hydroxylated (101) face of α-cristobalite SiO2 with 4.9 OH nm⁻² present as single silanols, band of the rock of CH3 bonded to Si (mixed with the antisymmetric Si-C stretch of CH3 bonded to Si; the 3rd highest in wavenumber of 3 such; 2 modes per cell) at the reacting site before the step O-SiMe3* + Sn(NMe2)4 → O-Sn(NMe2)3* + SiMe3(NMe2) (earlier: SiMe3(NMe2) binds at O-H and loses NMe2 as HNMe2), cell covering 1.6 square nanometres
functional: r2SCAN+rVV10
remark: not checked against measurements
infrared intensity per cell for polarization perpendicular to the surface: 0.5 km/mol